Calculated properties

Compound; Symmetry; Theory; E_form [eV/atom]; lab value
Sr3V5O12; Ia-3d; r2SCAN+U; -2.81; -
Li2CoO2; P-3m1; r2SCAN+U; -1.72; -
BaPo; Fm-3m; r2SCAN+rVV10; -1.87; -
LiVO3; P2_1/c; DFT-r2SCAN; -2.53; -
Hf2ZnC; Cmcm; DFT-r2SCAN; -0.69; -
YZr4Ru5; P4/mmm; DFT-r2SCAN; -0.66; -
beta-Sr2SiO4; P21/c; DFT-r2SCAN; -3.30; formation enthalpy = -2329 kJ/mol (monoclinic)
PbGe3; P-4m2; DFT-r2SCAN; 0.17; -